DFT results

We ran ωB97M-V//ωB97X-D3(BJ) on an intermediate of the gas-phase ligand exchange Ti(N(CH3)2)4 + SiH2I2 → Ti(N(CH3)2)3I + SiH2IN(CH3)2 (singlet state, old and new bonds both present) (remark: not checked against measurements) and found that its enthalpy at 298 K relative to the separated reactants is -22.5 kJ/mol.

We ran RPBE ΔSCF on r2SCAN+rVV10 geometries on an O atom (bonded to H and C, and to Cu of the surface) of intact adsorbed tBuOH on bare Cu(111) (coverage 1.14 per nm²) (remark: not checked against measurements) and found that its core-level O 1s binding-energy shift (relative to O bonded to H and C in gaseous tBuOH, after adding the adsorbate-free surface's work function) is -0.94 eV.

When the vacancy-Zn pair (V_N–Zn_Al) in AlN (total magnetization (μB): 1 for q = +1, 0 for q = 0) is calculated with HSE06, the transition level above valence band (+1/0) is 1.46 eV and the transition level below conduction band (+1/0) is 4.13 eV.

We ran GGA-PBEsol on one Mg adatom at the triangular-microfaceted B step of the Pt(111) surface and found that its distance to the nearest Pt atom (at the step's foot) is 2.58 Å, its Bader charge (at the step's foot) is 1.48 e and its magnitude of its Hirshfeld spin moment (at the step's foot) is 0.00 μB.

When the Sc-F pair (Sc_Si–F_C) in 4H-CSi (energetically preferred configuration in each charge state) is calculated with HSE06 (remark: its two charges lie on unlike sites or axes; a charge isn't stable at this strain; not checked against measurements), the transition level above the valence band top at -2% biaxial strain in the (001) plane (+1/0) is 1.098 eV.

We ran ωB97M-V/SMD//B3LYP-D4 with no outer waters on the uncharged aqueous species [Ru(C5H7O2)(OH)(H2O)3] (octahedral, singlet, ligand bound by 2 carbonyl O; ligand, in any protonation state: acetylacetonate) and found that its HOMO energy is -7.088 eV, its LUMO energy (may be a diffuse state) is 0.650 eV, its continuum solvation energy is -133.5 kJ/mol and its dipole moment is 6.96 D.

When interstitial Mo (Mo_i) diffusion in NTa (P-62m) is calculated with r²SCAN, the Bader charge of Mo (at the transition state) is 0.63 e, the magnetic moment of Mo (at the transition state) is 0 μB, the relaxation volume (at the transition state) is 21.9 Å³, the shortest Mo-N distance (at the transition state) is 2.08 Å and the shortest Mo-Ta distance (at the transition state) is 2.26 Å.

When the Si-terminated C49-TiSi2(021) surface with one Si atom 0.3 Å below it replaced by Mg (b the longest axis and a the shortest) is calculated with rev-vdW-DF2 (remark: this method missed its lab check on pure metals; the real surface would probably be partly covered by its own adatoms), the substitution energy (Mg taken from solid Mg, Si returned to solid Si) is 0.10 eV and the segregation energy (from the like site 5.1 Å deep, negative if this site is favored) is -1.03 eV.